First-principles data

Formula & Space group & Case & Functional & Remark & Result \\
\hline
alpha-GeTe & R3m & Cu on Ge's site & DD-RSH-CAM & - & nearest-neighbour Cu–Te distance, charge state -1 2.61 Å; off-center distance of the Cu dopant, charge state -1 0.76 Å \\
formation of Si(NH$_{2}$)$_{3}$(OC(O)(CH$_{3}$)) and NH$_{3}$ from CH$_{3}$COOH and Si(NH$_{2}$)$_{4}$ in water & - & 1 mol dm⁻³ in pure water, undissociated forms, no explicit solvent & r²SCAN-D4/SMD//B3LYP-D4 & checked against only a few measurements & free energy of reaction ΔG$_{r}$ (T = 25 °C) -39.4 kJ/mol \\
HfO2 & Pca21 & Fe migration by the interstitial mechanism, path: the lowest for long-range travel along one line, charge +3 & DFT (r2SCAN) & a change of spin could lower the barrier; a rival form or path lies close; not checked against measurements & migration volume (positive if pressure raises the barrier) -2.7 Å^3 \\
process BF(NH$_{3}$)(g) + e⁻ → B(NH$_{3}$)(g) + F⁺(g) + 2e⁻ & - & - & r²SCAN-D4//ωB97X-D3(BJ) & not checked against measurements & thermodynamic threshold (T = 0 K) 24.58 eV \\
self-trapped holes (a peroxide at charge +2) in amorphous In-Ga-Zn oxide (In:Ga:Zn = 3:1:2) & - & on atoms within a few Å of an O site at the top of the valence band, originally bonded to Zn at 1.95 Å, Zn at 2.00 Å, In at 2.08 Å, Zn at 2.39 Å, Fermi level at the conduction band minimum, against the perfect film & hybrid DFT (HSE06) & a learned potential made the glass; not checked against measurements, and a related check on crystals missed; one site in one model & E^f (q = +2) 1.95 eV \\
amorphous Ga-Zn mixed oxide with a molar Ga-to-Zn ratio of 2:1 & - & Zn atom (neighbours O at 1.91, 1.93, 2.02 and 2.04 Å; nearest metal Ga at 3.05 Å; 4.2 Å from the defect) at an O vacancy holding one H (charge 0; as H on metal; the missing O was bonded to 3 Ga; nearest metals Ga at 1.5 Å, Ga at 2.0 Å, Ga at 2.7 Å, Zn at 2.8 Å and Zn at 3.4 Å) & DFT (r2SCAN) & not checked against measurements; a learned potential made the glass; the isotropic part lacks core polarization; this form is never the stable one in HSE06 & isotropic ⁶⁷Zn hyperfine coupling constant 19.6 MHz; principal ⁶⁷Zn HFCC (smallest in magnitude) 18.8 MHz; intermediate-magnitude principal component of the zinc-67 hyperfine interaction 19.0 MHz; principal ⁶⁷Zn hyperfine coupling constant of largest magnitude 21.0 MHz \\
Ag & Fm-3m & Si on Ag's site next to a vacancy of Ag, in the lowest form on its migration path & DFT-PBEsol & a rival form or path lies close; this method missed its lab check & relaxation volume ΔV$_{rel}$ -8.2 Å^3 \\
a free-standing (010) film of 9 cation layers cut from β (C2/m) Ga2O3 & - & indexed on a 12.2 × 3.0 × 5.8 Å cell, bare & r²SCAN+rVV10 & this method missed its lab check & Δd_1,2/d$_{bulk}$ (cation layers counted from the surface, average of both surfaces) 0.2 %; Δd_2,3/d$_{bulk}$ (cation layers counted from the surface, average of both surfaces) -0.4 %; Δd_3,4/d$_{bulk}$ (cation layers counted from the surface, average of both surfaces) 0.5 %; Δd_4,5/d$_{bulk}$ (cation layers counted from the surface, average of both surfaces) -0.1 % \\
Cl atom transfer from adsorbed SiClN(CH$_{3}$)$_{2}$ to the Si-terminated C54-TiSi$_{2}$(111) surface, leaving SiN(CH$_{3}$)$_{2}$* & - & - & rev-vdW-DF2 & - & silicon-chlorine distance in the activated complex (bond being broken) 2.82 Å; magnitude of the imaginary frequency at the transition state in the rigid-slab approximation 75 cm^-1; Q$_{ads}$^TS (Bader, net) -0.48 e; ZPE(TS) − ZPE(reactant state) -0.03 eV \\
tetragonal-phase Hf$_{0.5}$Zr$_{0.5}$O$_{2}$ with space group P42/nmc & - & epitaxially strained to the (111) plane of the polar phase at -3% biaxial strain, in its own lowest-energy orientation, single Hf$_{16}$Zr$_{16}$O$_{64}$ SQS & DFT (r2SCAN) & not checked against measurements; the tetragonal cell is distorted, and is tetragonal only on average & shortest cell edge in the pseudocubic setting 5.145 Å; pseudocubic lattice parameter b$_{pc}$, with a$_{pc}$ ≤ b$_{pc}$ ≤ c$_{pc}$ 5.160 Å; longest pseudocubic lattice constant 5.409 Å \\
HfF$_{4}$(100) surface & - & ligand transfer F* + SiCl2(CH3)2 → Cl* + SiFCl(CH3)2, which hands Cl to a top Hf atom (originally bonded to 6 F), A = 1.52 nm² per surface cell & r²SCAN+rVV10 & - & d_Cl-Hf (new bond, product) 2.30 Å \\
gas-phase electron-impact dissociative ionization CHF$_{2}$OCH$_{3}$ + e⁻ → OCH$_{3}$⁺ (rearranged) + CHF$_{2}$ + 2e⁻ & - & parent molecule: difluoromethyl methyl ether & PBE0-D3(BJ)//ωB97X-D3(BJ) & - & thermodynamic threshold (T = 0 K) 11.43 eV \\